Simulation summary

amorphous In15Se66S19 was studied in r²SCAN with HSE06's shift (remark: a learned potential made the glass), where its RI at 1550 nm equals 2.782.